compound	space group	case	method	remark	result
orthorhombic CaTiO3	Pnma	O migration by the vacancy mechanism, charge: -2, path: the easiest that leads in all three directions	r²SCAN on a learned potential's paths	-	migration barrier in all three directions 0.42 eV
NZP-type SrZr₄(PO₄)₆	-	Hᵢ	DD-RSH-CAM	-	transition level above valence band (+1/-1) 6.64 eV; transition level below conduction band (+1/-1) 2.40 eV
CaFe₅O₇	Cmcm	(001) surface, Fe termination above O, from the bulk band edges	r²SCAN+U	-	electron affinity 4.09 eV
Al₀.₈₈₃Ga₀.₁₁₇N	P6₃mc	configurationally random alloy	HSE06 hybrid DFT	-	calculated band gap with spin-orbit coupling 5.25 eV; calculated gap bowing 0.64 eV
KErO2	R-3m	Er vacancy	r²SCAN with HSE06 band edges	4f levels left out	transition level above valence band (-2/-3) 2.27 eV; transition level below conduction band (-2/-3) 3.37 eV
Zr₀.₅Mg₀.₅	P6₃/mmc	configurationally random alloy	r2SCAN meta-GGA	-	mixing energy 67.5 meV/atom; interaction parameter 0.270 eV per shared site; density 4.24 g/cm³; volume above Vegard's law -1.8 %
VSn₂	Fddd	(001) surface, half a layer of Sn termination above Sn and V and, on the other side, half a layer of Sn termination above Sn and 2 V	r2SCAN meta-GGA	-	mean surface energy 0.92 J/m²; mean tensile surface stress averaged over directions 0.7 N/m
Cd0.486Mg0.514Se	F-43m	random alloy	r²SCAN+rVV10	-	mean nearest neighbour distances (Cd–Se) 2.64 Å; mean nearest neighbour distances (Mg–Se) 2.57 Å
Ca0.25Sr0.75V4O9	P4/n	random alloy	r²SCAN+U	-	energy of formation -2.65 eV per atom
orthorhombic calcium metagermanate perovskite	-	F_O, growth environment most conducive to this defect, lattice site 4c (0.49, 0.25, 0.57)	r²SCAN with HSE06 band edges	-	formation energy with Fermi level at valence band top (charge +1) -2.11 eV; formation energy with Fermi level at valence band top (charge 0) 1.75 eV
Ti2CN	R-3m	(10-11) surface, ending in half a plane of N over Ti	r2SCAN meta-GGA	-	tensile surface stress averaged over directions -0.2 N/m
Sr₃P₆O₆N₈	P3̄	S_N, Wyckoff site 6g, x = 0.03, y = 0.33, z = 0.39	r²SCAN with HSE06 band edges	further charges may be stable	unpaired electrons (charge +1) 0.00; unpaired electrons (charge -1) 0.00; unpaired electrons (charge -2) 1; unpaired electrons (charge -3) 0.00
LaY₄In₅	P4/mmm	(001) surface, half a layer of La termination above In	r2SCAN meta-GGA	-	surface energy 1.14 J/m²
Ba2MgH6	P-3m1	(01-11) surface, ending in 2 H over H	r2SCAN meta-GGA	-	filled surface states above valence top 0.15 eV; tensile surface stress averaged over directions 0.2 N/m
Cu₂GaAlSe₂S₂	C2	F_Se, at the defect's most favorable μ limit	r²SCAN with HSE06 band edges	further charges may be stable	formation energy with Fermi level in mid gap 2.13 eV
AgAuIn₂O₄	P6̄m2	Hᵢ	HSE06 hybrid DFT	-	transition level above valence band (+1/0) 0.66 eV; transition level below conduction band (+1/0) 0.07 eV
V5Mo2	C2/m	(001) surface, ending in half a plane of V over Mo	r2SCAN meta-GGA	-	work function 3.85 eV
paralstonite barium calcium carbonate	-	(0001) surface, half a layer of Ca termination above CO₃, from the bulk band edges	HSE06 hybrid DFT	-	electron affinity -0.04 eV
2H-molybdenum disulfide	P6₃/mmc	Hᵢ–Re_Mo complex	HSE06 hybrid DFT	shallow levels aren't counted	highest stable charge 2 e; lowest stable charge 0 e
Cd4SeS3	R3m	S vacancy, site 3a at 0 0 0.56	HSE06 hybrid DFT	further charges may be stable	transition level above valence band (+2/0) 1.10 eV; transition level below conduction band (+2/0) 0.61 eV
BaSrMnSe₃	Pnma	(101) surface, Mn termination above 3 Se, from the bulk band edges	HSE06 hybrid DFT	-	electron affinity 2.84 eV
GeSeS	Fdd2	configurationally random alloy	r²SCAN+rVV10	-	mixing energy 3.4 meV/atom; interaction parameter 0.020 eV per shared site; density 3.73 g/cm³; volume above Vegard's law 0.2 %
Ce3CI5	P-1	(010) surface, ending in I over I and CeI	r2SCAN meta-GGA	-	surface energy 0.08 J/m²
BeP2	C2/c	Be migration by the vacancy mechanism, charge: 2, path: the easiest	r²SCAN on a learned potential's paths	-	migration barrier 2.41 eV